Q: What does r2SCAN give for the (Li_Zn–V_Se) defect complex in zinc(II) selenide (charge +1, atom: Se with 3 Zn at 2.41 to 2.43 Å and 1 Li at 2.42 Å, 2.4 Å from the defect)?
A: The ground-state Bader charge of Se is -0.93 e and the defect-induced change in the Bader charge on selenium is -0.13 e.

Q: What does r²SCAN on r²SCAN+rVV10 geometries give for a Se atom (bonded to 2 H, and to 2 Mo of the surface) of intact adsorbed H2Se on bare Mo(110) (coverage 0.89 per nm²) (remark: at best metastable, as a reacted form is lower)?
A: The Bader charge on Se in the ground state is -0.04 e, the Se Bader charge (core-hole state, incl. hole charge) is -0.09 e and the gain in QTAIM electron population of the adsorbate due to the core hole (exaggerates the charge transfer) is 0.84.